Calculated properties

formula; system; method; remark; indium 3d core-level binding energy minus its mean value in the film without defects [eV]
amorphous InGaZnO₄ quenched at 3 K/ps; "In atom (neighbours O at 2.16, 2.19, 2.20, 2.21 and 2.24 Å; H at 1.89 Å; nearest metal Ga at 3.09 Å; 1.89 Å from the defect) at interstitial H (charge -1; as H on metal; nearest metals In at 1.9 Å, In at 2.0 Å, Ga at 2.7 Å, Ga at 2.8 Å and Zn at 3.0 Å)"; LAK ΔSCF on r2SCAN geometries; "not checked against measurements; a learned potential made the glass; usually not the lowest form at this charge; without the cell's charged background, about 0.2 eV higher per unit of positive charge"; -0.22